Task: estimate the r2SCAN on r2SCAN+rVV10 geometries result for an F atom (bonded to Mo; F-Mo 1.82 Å; one of 2 alike) of intact adsorbed MoF6 on clean m-HfO2(-111) (surface coverage 0.76 nm⁻²) (remark: at best metastable, as a reacted form is lower; less sure, as electrons probably drifted into a level that the hole pulls down).
Answer: Bader charge on core-ionised F, counting the hole's positive charge 0.06 e and increase in the adsorbate's Bader electron population with the core hole (an overestimate of the charge transfer) 0.42

Task: estimate the r2SCAN on r2SCAN+rVV10 geometries result for an F atom (bonded to Al of the surface; F-surface Al 1.66 Å) of reacted MoF6 (split into F4Mo (on Al and O) and 2 × F (on Al)) on bare α-Al2O3(0001) (coverage 0.73 per nm²) (remark: other products may be lower).
Answer: atoms-in-molecules (AIM) charge on F in the ground state -0.84 e, Bader charge on core-ionised F, counting the hole's positive charge 0.01 e and increase in the adsorbate's Bader electron population with the core hole (an overestimate of the charge transfer) 0.19

Q: What does r2SCAN give for an interstitial F atom in Ru in P63/mmc, #194 (lowest-energy site, F coordinated by 4 Ru)?
A: The QTAIM atomic charge q(F) is -0.69 e and the Bader atomic volume of fluorine is 6.7 Å³.

Task: estimate the r2SCAN result for F on N's site next to F on N's site in wurtzite GaN in P63mc (charge 0, atom: F with 2 Ga at 1.91 to 2.05 Å and 1 F at 2.46 Å, part of the defect).
Answer: QTAIM atomic charge of F in the ground state -0.83 e

Q: What does r2SCAN give for Al on Zn's site next to interstitial F in InGaZnO4 in P2/m (Ga and Zn ordered in rows, charge 0, atom: F with 1 Al at 1.83 Å, 1 Ga at 1.90 Å, 1 Zn at 2.11 Å and 3 O at 2.28 to 2.33 Å, part of the defect)?
A: The QTAIM atomic charge of F in the ground state is -0.83 e.

Task: estimate the r2SCAN on r2SCAN+rVV10 geometries result for an F atom (in F5W; bonded to W; one of 5 alike) of reacted WF6 (split into F5W (on O) and F (on Si)) on OH-terminated amorphous SiO2 (4.1 OH nm⁻²) (surface coverage 0.69 nm⁻²) (remark: one small patch, and a learned potential made the glass; the surface is metastable, as it has a lower form; other products may be lower).
Answer: atoms-in-molecules (AIM) charge on F in the ground state -0.58 e and initial-state F 1s CLS range over like atoms (max − min) 0.46 eV

Q: What does r2SCAN on r2SCAN+rVV10 geometries give for an F atom (bonded to Ir of the surface) of reacted CF2 (split into CF (on Ir and O) and F (on Ir)) on (111) surface of iridium with 25% of its fcc hollows occupied by oxygen in a 2×2 superstructure (surface coverage 0.98 nm⁻²) (remark: other products may be lower)?
A: The atoms-in-molecules (AIM) charge on F in the ground state is -0.58 e, the Bader charge on core-ionised F, counting the hole's positive charge is 0.01 e and the increase in the adsorbate's Bader electron population with the core hole (an overestimate of the charge transfer) is 0.47.

Q: What does r2SCAN on r2SCAN+rVV10 geometries give for an F atom (bonded to C, and to Si of the surface) of intact adsorbed CH3F on bare Si(100), with buckled dimers (p(2×2)) (coverage 0.85 per nm²)?
A: The atoms-in-molecules (AIM) charge on F in the ground state is -0.72 e.